Li2AuTaSe2S2 (space group Fmm2) (on the lattice of Li2AgTaSe2S2) was studied in DFT (PBEsol), where its effective mass of electrons equals 0.36 m₀.
Within DFT (LDA), Rh$_{2}$CoPtAl$_{4}$ (space group R$\bar{3}$m) (under biaxial strain of +1% in the (0001) plane) is found to have a net magnetic moment μ of 0.09 μB per atom.
C$_{4}$H$_{9}$NO$_{2}$Se (space group P$\bar{1}$) (uniaxially strained by -1% along [010]) was studied in r²SCAN+D3(BJ), where its E(ε) − E(0) equals 0.132 meV per atom and its uniaxial tensile stress (negative in compression) equals -0.500 GPa.
Within DFT (r2SCAN), Al4NP2Sb (space group Amm2) (+3% shear strain between [010] and [001]) is found to have an average DOS within approximately ±0.2 eV of the Fermi level of 0.126 states/eV per atom, an E(ε) − E(0) of 3.604 meV per atom and a σ$_{shear}$ of 1.964 GPa.
Pd$_{6}$PbSb (space group C2/m) (ordered P4/mmm structure) was studied in TM, where its average DOS within approximately ±0.4 eV of the Fermi level equals 0.446 states/eV per atom.
Mn$_{3}$Ir$_{4}$ (space group I4/mmm) was studied in DFT (PBEsol) (remark: doubtful), where its net magnetic moment μ equals 0.10 μB per atom.
Pb2FeBiO6 (space group Fm-3m) (on the lattice of Ba2FeBiO6) was studied in DFT (r2SCAN), where its net magnetic moment μ equals 0.31 μB per atom.
Within HSE06+D3(BJ), C$_{14}$H$_{8}$N$_{2}$ (space group P2$_{1}$) (remark: doubtful: this method may have relaxed the cell to another structure than the given one) is found to have a calculated lowest direct bandgap of 3.578 eV and a directional harmonic mean hole mass ⟨1/m$_{h}$*⟩⁻¹ of 3.041 m₀.
Within BLYP, TaZnAl$_{2}$ (space group I4/mmm) is found to have an average DOS within approximately ±0.2 eV of the Fermi level of 0.435 states/eV per atom, an average v$_{F}$ of 4.558 10⁵ m/s, a Voigt–Reuss–Hill shear modulus of 73.61 GPa, a Young's modulus E in the Hill approximation of 181.9 GPa, a C$_{11}$ of 182.5 GPa and a C$_{12}$ of 109.7 GPa.
Within DFT (PBEsol), B$_{4}$P$_{3}$As (space group P3m1) is found to have a volume of 12.1 Å^3/atom.
Within DFT (PBEsol), LaNa$_{3}$Te$_{3}$ (space group R$\bar{3}$) is found to have a heat of formation of -1.10 eV per atom.
Within SCAN+rVV10, Rb$_{2}$KNF$_{6}$ (space group Fm$\bar{3}$m) is found to have an effective mass of electrons of 1.93 m₀.
Within MACE-MPA-0 (machine-learned potential), Ga$_{4}$B$_{3}$P$_{7}$ (space group R3) is found to have a bulk elastic modulus of 92 GPa.
Within PBEsol0, Fe$_{7}$Pb$_{7}$F$_{34}$ (space group C2/m) (remark: not the ground state) is found to have a highest spin magnetic moment among all atomic sites of 4.219 μB.
Within optB88-vdW, MnTiF$_{6}$ (manganese hexafluorotitanate) (space group Fm$\bar{3}$m) (remark: doubtful) is found to have an effective mass of electrons of 2.54 m₀.
Pb2MgSbAs (space group Cmc21) was studied in DFT (r2SCAN), where its directional harmonic mean hole mass ⟨1/m$_{h}$*⟩⁻¹ equals 0.148 m₀.